First-principles data

- tellurohauchecornite (Ni9BiTeS8): r²SCAN (remark: metallic, and in good metals electrons carry most of the heat) bulk modulus divided by modulus of rigidity 1.89, speed of longitudinal sound waves 5.00 km/s, transverse sound velocity 2.78 km/s, Debye velocity 3.10 km/s, Θ_D 374 K, amorphous limit of the lattice thermal conductivity 0.96 W m-1 K-1